Computed values

Within MPB, on r²SCAN with the gap of HSE06, Mg₂ZnAs₂ (P3m1, #156) is found to have a least pitch of two waveguides at 1550 nm of 1047 nm.
CuBSeS (I2₁2₁2₁, #24) (gap: own, wavelength: 1550, height: 310) was studied in MPB, on r²SCAN, where its least pitch of two waveguides at 1550 nm equals 1235 nm.
Within MPB, on r²SCAN with the gap of HSE06, 3C-germanium carbide is found to have a least pitch of two waveguides at 1550 nm of 1501 nm.